First-principles data

compound & space group & case & method & remark & result & lab value \\
\hline
Mo substituting for Te beside an empty Te site in the other Te sublayer of an unsupported 2H-MoTe2 monolayer & - & - & r²SCAN+rVV10 + spin-orbit coupling & such values missed their lab check & acceptor level (0/-) above E_v 0.79 eV; acceptor level (0/-) below E_c 0.24 eV; absolute (0/-1) transition level (vacuum level = 0) -4.15 eV; double acceptor level (-/2-) above E_v 1.23 eV; double acceptor level (-/2-) below E_c -0.19 eV; absolute (-1/-2) transition level (vacuum level = 0) -3.72 eV & - \\
beta-Si3N4 & P63/m & nitrogen-on-silicon antisite defect, net spin 1 μB at charge -4 and 0 μB at charge -5 & HSE06 & one charge is never the lowest (negative U); the same atoms are lower as another defect; an unsure charge correction & transition level (4-/5-) above E_v 4.71 eV; transition level (4-/5-) below E_c 1.05 eV & - \\
cubic BAs & - & interstitial hydrogen atom paired with a boron-site vacancy, in its lowest form at each charge & HSE06 & not checked against measurements & acceptor level (0/-) above E_v 0.65 eV; linear pressure coefficient of ε(0/-1) − E_VBM -11 meV/GPa; pressure coefficient of the (0/-1) transition level relative to the conduction band, as depth below the CBM 4 meV/GPa & - \\
cubic InP & F-43m & interstitial potassium atom & r²SCAN+rVV10 with HSE06 band edges + a hydrogenic model with r²SCAN's band mass & a lower state may be missing & donor level (+/0) above E_v 1.41 eV; donor level (+/0) below E_c 0.01 eV & - \\
alpha-Al2O3 & R-3c & osmium incorporated on the aluminum sublattice, net spin 1 μB at charge -4 and 2 μB at charge -5, in a metastable form at charge -4 & HSE06 & one charge is never the lowest (negative U); the same atoms are lower as another defect; an unsure charge correction & transition level (4-/5-) above E_v 6.62 eV; transition level (4-/5-) below E_c 1.49 eV & - \\
4H-SiC & P63mc & carbon-site vacancy paired with gallium incorporated on the silicon sublattice, on the hexagonal site of Si and the quasi-cubic site of C, net spin 1 μB at charge 0 and 0 μB at charge -1, in a metastable form at charge 0 & r2SCAN & this method missed its lab check & acceptor level (0/-) above E_v 2.10 eV; acceptor level (0/-) below E_c 0.50 eV & - \\
wurtzite GaN & P63mc & Li on Ga's site, in its lowest form at each charge & DD-r²SCAN & not checked against measurements & double acceptor level (-/2-) above E_v 1.46 eV; linear pressure coefficient of ε(-1/-2) − E_VBM -5 meV/GPa; pressure coefficient of the (-1/-2) transition level relative to the conduction band, as depth below the CBM 42 meV/GPa & - \\
diamond-cubic Ge & Fd-3m & substitutional boron & HSE06 + a hydrogenic model with r²SCAN's band mass & an unsure finite-size correction; spin-orbit coupling matters here, and is left out; this method missed its lab check & acceptor level (0/-) above E_v 0.01 eV; acceptor level (0/-) below E_c 0.75 eV & Ge (Fd-3m): defect level above the valence band 0.0104 eV (for B, 300 K, acceptor); Ge (diamond, Fd-3m): defect level above the valence band 0.0104 eV (for B, acceptor) \\
BN & F-43m & vacancy of B next to a vacancy of N, in its lowest form at each charge & DD-r²SCAN & not checked against measurements & double acceptor level (-/2-) above E_v 3.26 eV; linear pressure coefficient of ε(-1/-2) − E_VBM 5 meV/GPa; pressure coefficient of the (-1/-2) transition level relative to the conduction band, as depth below the CBM -1 meV/GPa & - \\
complex of Mo-site vanadium and a neighboring hydrogen adatom in freestanding single-layer 2H-MoS2 & - & - & r²SCAN+rVV10 + spin-orbit coupling & such values missed their lab check & donor level (+/0) above E_v -0.30 eV; donor level (+/0) below E_c 2.03 eV; absolute (+1/0) transition level (vacuum level = 0) -6.42 eV; acceptor level (0/-) above E_v 2.02 eV; acceptor level (0/-) below E_c -0.29 eV; absolute (0/-1) transition level (vacuum level = 0) -4.11 eV & - \\
quartz (SiO2) & P3221 & interstitial hydrogen atom paired with fluorine incorporated on the oxygen sublattice, in its lowest form at each charge & HSE06 & the pair may not be bound; not checked against measurements & transition level (2+/0) above E_v 2.88 eV; linear pressure coefficient of ε(+2/0) − E_VBM 115 meV/GPa; pressure coefficient of the (+2/0) transition level relative to the conduction band, as depth below the CBM -10 meV/GPa & - \\
wurtzite AlN & P63mc & phosphorus incorporated on the nitrogen sublattice, in its lowest form at each charge & HSE06 & not checked against measurements & double donor level (2+/+) above E_v 0.59 eV; linear pressure coefficient of ε(+2/+1) − E_VBM 3 meV/GPa; pressure coefficient of the (+2/+1) transition level relative to the conduction band, as depth below the CBM 41 meV/GPa & - \\
orthorhombic SrBi2Ta2O9 & Cmc21 & indium incorporated on the strontium sublattice & r²SCAN with HSE06 band edges + a polaron self-interaction correction & a charge may not be stable; the host's gap is unsure; this method missed its lab check & donor level (+/0) above E_v 3.20 eV; donor level (+/0) below E_c 0.56 eV; acceptor level (0/-) above E_v 3.30 eV; acceptor level (0/-) below E_c 0.47 eV & - \\
cubic Te1 Zn1 & F-43m & interstitial carbon atom & HSE06 & a lower state may be missing; spin-orbit coupling matters here, and is left out; this method missed its lab check & donor level (+/0) above E_v 0.76 eV; donor level (+/0) below E_c 1.56 eV; acceptor level (0/-) above E_v 1.21 eV; acceptor level (0/-) below E_c 1.12 eV & - \\
diamond cubic Si & Fd-3m & silicon self-interstitial, in its lowest form at each charge & r2SCAN & - & transition level (2+/0) above E_v 0.45 eV; linear pressure coefficient of ε(+2/0) − E_VBM 0 meV/GPa; pressure coefficient of the (+2/0) transition level relative to the conduction band, as depth below the CBM -18 meV/GPa & - \\
HfO2 & Pca21 & interstitial Ni & r²SCAN with HSE06 band edges & a lower state may be missing; less sure for a partly filled d or f shell; the host's gap may be too narrow & triple donor level (3+/2+) above E_v 1.08 eV; triple donor level (3+/2+) below E_c 5.00 eV; double donor level (2+/+) above E_v 2.61 eV; double donor level (2+/+) below E_c 3.47 eV; donor level (+/0) above E_v 3.93 eV; donor level (+/0) below E_c 2.15 eV & - \\